Calculated properties

SrEuCa2Mg2P2As2 (Cm), 1 + 1 superlattice by GGA-PBEsol → near-Fermi-level density of states (DOS, window half-width ≈ 0.4 eV) 0.868 states/eV per atom, spin polarization near the Fermi level 96.58 %, largest atomic spin magnetic moment 6.583 μB
ordered Mo0.5W0.5N (P-6m2), (3,3) superlattice by GGA-PBEsol → calculated band gap E_g 0.0 eV